hydroxylated α-cristobalite SiO2(101) (single silanols, 4.9 OH/nm²), band of the O-H stretch of hydrogen-bonded OH bonded to Si (2 modes per cell) at the reacting site after the step O-MoCl4* + N2H4 → O-MoCl3(NHNH2)* + HCl (earlier: MoCl5 binds at O-H and loses Cl as HCl), in-plane cell area of 1.6 nm² by r2SCAN+rVV10 (remark: not checked against measurements; the product may have lower forms) => out-of-plane IR intensity per cell 280 km/mol